DFT results

| formula | space group | theory | density [g cm⁻³] | ΔE vs. competing phases [meV atom⁻¹] | atomisation energy per atom [eV atom⁻¹] | measured |
|---|---|---|---|---|---|---|
| NaAl(CO₃)(OH)₂ | Imma | DFT-r2SCAN | 2.45 | -11 | 5.09 | density 2.44 g/cm³ (dawsonite, specific gravity) |